Calculated properties

Task: estimate the PET-MAD-S 1.6 (machine-learned potential) result for PtNiGe in Pmmn.
Answer: volume per atom 13.9 Å3/atom